When polar o-phase ZrO2 with Ge on 6.25% of cation sites, the dopants occupying neighbouring cation planes one after another, perpendicular to the Pca2_1 c axis (supercell of Zr30Ge2O64, σij = 0 for all components) is calculated with r2SCAN+rVV10 (remark: not checked against measurements), the mean optical permittivity is 4.99.
We ran HSE on Si-doped m-HfO2 (P21/c), 12.5 cat% Si (cell and ions relaxed to zero stress, single Hf28Si4O64 SQS cell) (remark: not checked against measurements; the monoclinic phase is strongly distorted) and found that its mean optical permittivity is 4.14.